crystal & symmetry & case & method & remark & result & lab value \\
\hline
trigonal PbSiGe$_{2}$ & P3m1, trigonal & ε$_{biax}$ = -3% in the (11$\bar{2}$0) plane, all other strains zero & PBEsol & - & ⟨d$_{NN}$⟩ 2.449 Å; smallest first-neighbour distance of lead 2.567 Å; longest Pb bond length in the first coordination shell 2.657 Å & - \\
NaH & Fm-3m & - & PBEsol & - & average ε$_{∞}$ 3.260; n$_{∞}$ (orientational average) 1.806; linear birefringence (e-ray index minus o-ray index) 0.000 & refractive index = 1.47 (B1, at 589 nm) \\
trigonal MgZn$_{7}$O$_{8}$ & P3m1, trigonal & under biaxial strain of -3% in the (0001) plane & PBEsol & doubtful & strain-induced change in total energy 15.19 meV atom⁻¹ & - \\
AgCrSeTe & R3m & +3% biaxial strain in the (0001) plane & r2SCAN & - & DOS near E$_{F}$ (about ±0.2 eV) 0.470 states/eV per atom; average Fermi velocity 3.532 10⁵ m/s; spin polarization ratio near the Fermi energy 98.60 %; highest spin moment of any atom 3.447 μ_B & - \\
tetragonal Cu$_{2}$ZnO$_{4}$ & I4$_{1}$/amd, tetragonal & - & MACE-MPA-0+D3(BJ) (machine-learned potential) & - & mean atomic volume 11.3 Å³/atom & - \\
cubic Gd$_{3}$AuCu$_{2}$ & Fd$\bar{3}$m, cubic & - & PBE+U & - & E$_{f}$ -0.27 eV atom⁻¹ & - \\
rhombohedral ZrTiN$_{2}$ & R$\bar{3}$m, rhombohedral & ε$_{biax}$ = +1.6% in the (0001) plane, all other strains zero & PBE & - & DOS near E$_{F}$ (about ±0.2 eV) 0.399 states/eV per atom; strain-induced change in total energy 9.521 meV atom⁻¹; avg. in-plane stress (+ = tension) 8.765 GPa & - \\
tetragonal Pb$_{2}$Al & I4/mmm, tetragonal & fixed Sn$_{2}$Al cell & LDA & - & computed energy gap 0.00 eV & - \\
triclinic Na$_{6}$FeB$_{4}$O$_{10}$ & P$\bar{1}$, triclinic & - & PBE+U & - & highest spin moment of any atom 3.740 μ_B & - \\
rhombohedral Nb$_{5}$C$_{2}$Ge$_{2}$Sn & R3m, rhombohedral & - & r2SCAN & - & calculated density 6.935 g cm⁻³; ⟨d$_{NN}$⟩ 2.302 Å; cell parameter a 3.182 Å; c 61.63 Å; Nb-site bond distance averaged over the first neighbor shell 2.336 Å & - \\
wurtzite ZnS & P6$_{3}$mc, hexagonal & under biaxial strain of +1% in the (10$\bar{1}$0) plane & PBE & - & strain-induced change in total energy 1.357 meV atom⁻¹; avg. in-plane stress (+ = tension) 1.252 GPa & - \\
NbSi2C3 & P3m1 & - & MACE-MPA-0 (machine-learned potential) & - & elastic tensor component C$_{44}$ 60.68 GPa; VRH Poisson's ratio 0.298; longitudinal sound velocity v$_{l}$ (polycrystalline) 7.887 km s⁻¹; v$_{t}$ (polycrystal) 4.228 km s⁻¹; Debye temperature from elastic constants 615.3 K & - \\
AlB5N6 & R32 & +1.6% uniaxial strain along [11-20], other dimensions held & GFN1-xTB (tight binding) & - & directionally averaged hole effective mass (harmonic mean) 1.448 mₑ; strain-induced change in total energy 5.082 meV atom⁻¹; axial stress under uniaxial loading (tensile positive) 9.777 GPa & - \\
trigonal SiGe$_{3}$ & P3m1, trigonal & - & r2SCAN & - & calculated density 4.637 g cm⁻³; ⟨d$_{NN}$⟩ 2.418 Å; cell parameter a 3.948 Å; c 6.525 Å; mean bond length between the Si site and its 4 nearest neighbours 2.413 Å & - \\
trigonal InGa$_{3}$Se$_{2}$S$_{2}$ & P3m1, trigonal & +3% uniaxial deformation along [1$\bar{1}$00] & r²SCAN+D4 & - & mean atomic volume 24.8 Å³/atom & - \\
cubic Ga$_{4}$AsP$_{3}$ & P$\bar{4}$3m, cubic & +1.2% uniaxial deformation along [110] & GFN1-xTB (tight binding) & - & strain-induced change in total energy 0.953 meV atom⁻¹; axial stress under uniaxial loading (tensile positive) 1.115 GPa & - \\
Pt2Si & I4/mmm & +3.6% uniaxial strain along [100] & PBE & - & DOS near E$_{F}$ (about ±0.2 eV) 0.283 states/eV per atom; average Fermi velocity 9.422 10⁵ m/s; strain-induced change in total energy 8.730 meV atom⁻¹; axial stress under uniaxial loading (tensile positive) 5.050 GPa & - \\
rhombohedral Ba$_{3}$Au$_{2}$ & R$\bar{3}$, rhombohedral & - & PBEsol & - & DOS near E$_{F}$ (about ±0.4 eV) 0.848 states/eV per atom & - \\
SrCaCd4As4 & C2/m & - & PBEsol & doubtful: the gap is so narrow that the bands may be inverted & directionally averaged hole effective mass (harmonic mean) 0.056 mₑ & - \\
hexagonal ZnGeN$_{2}$ & P$\bar{6}$m2, hexagonal & fixed ZnSiN$_{2}$ cell & optB86b-vdW & - & computed energy gap 0.00 eV & unstrained ZnGeN2 (Pna21): band gap = 3.3 eV (approximate value) \\
NiNbSe$_{4}$ & - & 2D sheet & PBE & - & DOS near E$_{F}$ (about ±0.2 eV) 0.376 states/eV per atom & - \\
monoclinic TaNbAsP & Cm, monoclinic & +1.5% uniaxial deformation along [010], cell otherwise fixed & PW91 & - & computed energy gap 0.00 eV & - \\
monoclinic Pd$_{2}$GeSi & P2$_{1}$/m, monoclinic & - & r2SCAN & - & DOS near E$_{F}$ (about ±0.2 eV) 0.277 states/eV per atom & - \\
orthorhombic W$_{3}$MoS$_{8}$ & Imm2, orthorhombic & ε$_{biax}$ = +2.25% in the (010) plane, all other strains zero & PET-OMAD-S+D3(BJ) (machine-learned potential) & - & strain-induced change in total energy 16.16 meV atom⁻¹; avg. in-plane stress (+ = tension) 6.668 GPa & - \\
CaSrAl7Ge & P4mm & on the lattice of BaSrAl7Ge & rSCAN & doubtful & DOS near E$_{F}$ (about ±0.2 eV) 0.279 states/eV per atom & - \\
tetragonal LaCuHf$_{2}$O$_{6}$ & P4/mmm, tetragonal & fixed LaCuTi$_{2}$O$_{6}$ cell & revPBE & - & electron band mass 0.45 mₑ & - \\
trigonal Co$_{5}$Ag$_{6}$Cu & P3m1, trigonal & - & MACE-MPA-0 (machine-learned potential) & - & bulk modulus K 114 GPa & - \\
Cd2Sn2Se3S & I4/mmm & at 1 GPa & HSEsol & - & computed energy gap 0.00 eV & - \\
trigonal Cd$_{4}$Zn$_{2}$S$_{3}$Se$_{3}$ & P3m1, trigonal & applied [11$\bar{2}$0]–[0001] shear of +1.5% & PBEsol & - & computed direct gap E$_{g}$,dir 0.640 eV & - \\
ScGe$_{2}$SbS$_{5}$ & - & 2D sheet & HSE06 & - & computed direct gap E$_{g}$,dir 1.169 eV & - \\
orthorhombic WNbO$_{4}$ & Cmmm, orthorhombic & under biaxial strain of +3% in the (001) plane & PBEsol & - & longest O bond length in the first coordination shell 2.097 Å; ε$_{⊥}$ (normal to the (001) plane) -1.899 % & - \\
trigonal Cd$_{4}$S$_{3}$Se & P3m1, trigonal & under biaxial strain of -1.5% in the (0001) plane & PBE+D3(BJ) & - & electron band mass 0.11 mₑ & - \\